First-principles data

Q: What does r2SCAN give for YSbTe₄ [#129] (wavelength: 850, thickness: 10)?
A: The chroma C* is 14, the solar absorptivity of a planar surface is 33 %, the light transmittance τv of a layer of thickness 10 nm under daylight illumination is 53 %, the spectral width of the hyperbolic region is 0.92 eV and the reflectance contrast between polarisations at 850 nm is 50 points.

Q: What does PBEsol give for ZrIrBe [#62] (wavelength: 450, thickness: 10)?
A: The chroma C* is 2, the solar absorptivity of a planar surface is 41 %, the light transmittance τv of a layer of thickness 10 nm under daylight illumination is 21 %, the spectral width of the hyperbolic region is 0.00 eV and the reflectance contrast between polarisations at 450 nm is 1 points.

Task: estimate the PBEsol result for YScSe₂ [#164] (wavelength: 633, thickness: 10).
Answer: chroma C* 22, solar absorptivity of a planar surface 55 %, daylight transmission through a film of thickness 10 nm 60 % and spectral width of the hyperbolic region 0.00 eV

Task: estimate the PBEsol result for RhPd4InSe [P4/mmm] (wavelength: 633, thickness: 10).
Answer: chroma C* 3, solar absorptivity of a planar surface 35 %, light transmittance τv of a layer of thickness 10 nm under daylight illumination 24 %, spectral width of the hyperbolic region 0.00 eV, reflectance contrast between polarisations at 633 nm 6 points and volume-normalized absorption cross-section of a small spherical particle in water, averaged over λ = 400–700 nm 17.3 μm² per μm³

Task: estimate the r2SCAN result for Sr6MgCd [P4/mmm] (wavelength: 633, thickness: 10).
Answer: chroma C* 14, solar absorptivity of a planar surface 32 %, light transmittance τv of a layer of thickness 10 nm under daylight illumination 62 %, spectral width of the hyperbolic region 0.00 eV and reflectance contrast between polarisations at 633 nm 5 points

Q: What does PBEsol give for MgPdAs [F-43m] (wavelength: 633, thickness: 10)?
A: The chroma C* is 22, the solar absorptivity of a planar surface is 44 %, the light transmittance τv of a layer of thickness 10 nm under daylight illumination is 63 %, the spectral width of the hyperbolic region is 0.00 eV and the reflectance contrast between polarisations at 633 nm is 0 points.

Q: What does PBEsol give for BaTl3Ge [I4mm] (wavelength: 532, thickness: 10)?
A: The chroma C* is 6, the solar absorptivity of a planar surface is 35 %, the light transmittance τv of a layer of thickness 10 nm under daylight illumination is 19 %, the spectral width of the hyperbolic region is 0.00 eV and the reflectance contrast between polarisations at 532 nm is 3 points.

Task: estimate the PBEsol result for MgZnP₂ [#123] (wavelength: 532, thickness: 10).
Answer: chroma C* 16, solar absorptivity of a planar surface 30 %, daylight transmission through a film of thickness 10 nm 46 % and spectral width of the hyperbolic region 0.00 eV

Task: estimate the PBEsol result for HgTi₂Si₂N₅ [#166] (wavelength: 633, thickness: 10).
Answer: chroma C* 34, solar absorptivity of a planar surface 50 %, daylight transmission through a film of thickness 10 nm 72 % and spectral width of the hyperbolic region 1.22 eV

Task: estimate the r2SCAN result for Y₂TlGe₂ [#127] (wavelength: 390, thickness: 10).
Answer: chroma C* 4, solar absorptivity of a planar surface 43 %, daylight transmission through a film of thickness 10 nm 22 % and spectral width of the hyperbolic region 0.00 eV

Task: estimate the PBEsol result for BaAl₃Sn [#107] (wavelength: 633, thickness: 10).
Answer: chroma C* 1, solar absorptivity of a planar surface 37 %, light transmittance τv of a layer of thickness 10 nm under daylight illumination 15 %, spectral width of the hyperbolic region 0.00 eV and reflectance contrast between polarisations at 633 nm 0 points

Task: estimate the r2SCAN result for PdCd₂ [#62] (wavelength: 633, thickness: 10).
Answer: chroma C* 20, solar absorptivity of a planar surface 24 %, light transmittance τv of a layer of thickness 10 nm under daylight illumination 41 %, spectral width of the hyperbolic region 0.00 eV and reflectance contrast between polarisations at 633 nm 12 points

Task: estimate the r2SCAN+rVV10 result for La₄GeBr₅ [#12] (wavelength: 633, thickness: 10).
Answer: chroma C* 3, solar absorptivity of a planar surface 70 %, light transmittance τv of a layer of thickness 10 nm under daylight illumination 69 %, spectral width of the hyperbolic region 0.58 eV and reflectance contrast between polarisations at 633 nm 4 points

Task: estimate the PBEsol result for IrSn [P213] (wavelength: 633, thickness: 10).
Answer: chroma C* 8, solar absorptivity of a planar surface 47 %, light transmittance τv of a layer of thickness 10 nm under daylight illumination 18 %, spectral width of the hyperbolic region 0.00 eV, reflectance contrast between polarisations at 633 nm 0 points and volume-normalized absorption cross-section of a small spherical particle in water, averaged over λ = 400–700 nm 11.4 μm² per μm³

Q: What does PBEsol give for SrRh₄Ge₆ [#187] (wavelength: 633, thickness: 10)?
A: The chroma C* is 9, the solar absorptivity of a planar surface is 41 %, the light transmittance τv of a layer of thickness 10 nm under daylight illumination is 31 %, the spectral width of the hyperbolic region is 0.00 eV, the reflectance contrast between polarisations at 633 nm is 9 points and the volume-normalized absorption cross-section of a small spherical particle in water, averaged over λ = 400–700 nm is 16.0 μm² per μm³.

Task: estimate the PBE result for BaIn3 [Pm-3m] (wavelength: 633, thickness: 10).
Answer: chroma C* 7, solar absorptivity of a planar surface 22 %, light transmittance τv of a layer of thickness 10 nm under daylight illumination 39 %, spectral width of the hyperbolic region 0.00 eV and reflectance contrast between polarisations at 633 nm 0 points

Q: What does PBEsol give for Pd₅HgIn₄ [#166] (wavelength: 800, thickness: 10)?
A: The chroma C* is 8, the solar absorptivity of a planar surface is 31 %, the daylight transmission through a film of thickness 10 nm is 49 % and the spectral width of the hyperbolic region is 0.00 eV.

Task: estimate the PBE result for Sc₃ZnC₄ [#71] (wavelength: 633, thickness: 10).
Answer: chroma C* 6, solar absorptivity of a planar surface 53 %, daylight transmission through a film of thickness 10 nm 36 % and spectral width of the hyperbolic region 0.00 eV

Q: What does PBE give for Y₂MgGe₂ [#127] (wavelength: 633, thickness: 10)?
A: The chroma C* is 1, the solar absorptivity of a planar surface is 50 %, the light transmittance τv of a layer of thickness 10 nm under daylight illumination is 21 %, the spectral width of the hyperbolic region is 0.00 eV and the reflectance contrast between polarisations at 633 nm is 7 points.

Task: estimate the PBEsol result for PtCu₂Bi [#216] (wavelength: 633, thickness: 10).
Answer: chroma C* 4, solar absorptivity of a planar surface 36 %, light transmittance τv of a layer of thickness 10 nm under daylight illumination 18 %, spectral width of the hyperbolic region 0.00 eV and reflectance contrast between polarisations at 633 nm 0 points

Task: estimate the PBEsol result for Ir3Pd3Pt4H2 [P-4m2] (wavelength: 633, thickness: 10).
Answer: chroma C* 3, solar absorptivity of a planar surface 20 %, light transmittance τv of a layer of thickness 10 nm under daylight illumination 18 %, spectral width of the hyperbolic region 0.00 eV, reflectance contrast between polarisations at 633 nm 4 points and volume-normalized absorption cross-section of a small spherical particle in water, averaged over λ = 400–700 nm 11.4 μm² per μm³

Task: estimate the PBEsol result for SrNiCuSi [#160] (wavelength: 633, thickness: 10).
Answer: chroma C* 5, solar absorptivity of a planar surface 40 %, daylight transmission through a film of thickness 10 nm 42 % and spectral width of the hyperbolic region 0.37 eV

Task: estimate the r2SCAN result for ZnC2 [P-3m1] (wavelength: 633, thickness: 10).
Answer: chroma C* 7, solar absorptivity of a planar surface 51 %, light transmittance τv of a layer of thickness 10 nm under daylight illumination 47 %, spectral width of the hyperbolic region 1.21 eV and reflectance contrast between polarisations at 633 nm 6 points

Task: estimate the PBEsol result for YPaIr2Ge4 [Immm] (wavelength: 633, thickness: 10).
Answer: chroma C* 5, solar absorptivity of a planar surface 48 %, light transmittance τv of a layer of thickness 10 nm under daylight illumination 23 %, spectral width of the hyperbolic region 0.00 eV and reflectance contrast between polarisations at 633 nm 9 points